Simulation summary

According to PET-OMat-S (machine-learned potential), NbWCo4 (P-6m2) has an elastic stiffness constant C44 of 76.70 GPa, a Poisson's ratio (Voigt–Reuss–Hill average) of 0.301, an aggregate compressional wave velocity VP of 5.493 km/s, a transverse acoustic velocity vT in polycrystalline form of 2.931 km/s and a Debye temperature derived from elastic moduli of 421.6 K.
At the vdW-DF-C09 level, ScTaO4 (Pc) (at 12 GPa) (remark: doubtful) shows a reciprocal of the direction-averaged inverse hole effective mass of 1.348 m₀.
According to LAK, NaCl-type YSe has a density of states within about 0.2 eV of the Fermi energy of 0.505 states/eV per atom and a mean carrier speed at the Fermi energy of 8.467 10⁵ m/s.
At the PET-OMAD-S (machine-learned potential) level, MoWO4 (Cmmm) shows a lowest optical phonon frequency at Γ (imaginary shown as negative) of 134.3 1/cm.
According to r2SCAN, Nb4CN3 (Cmmm) (+4.5% shear strain between [001] and [100]) has a density of states within about 0.2 eV of the Fermi energy of 0.377 states/eV per atom, an E_strained − E_unstrained of 15.78 meV atom⁻¹ and a σ_shear of 10.48 GPa.
At the PET-OMat-S (machine-learned potential) level, WC-type NbN (remark: without LO-TO splitting) shows an ω_max(Γ) of 532 1/cm.
According to r2SCAN, HfTiSiGe (Pm) (-2% biaxial strain in the (001) plane) has a volume per atom of 16.1 Å³ per atom.
At the PBEsol level, MgNiZn (Imma) (at 12 GPa) shows a volume per atom of 12.8 Å³ per atom.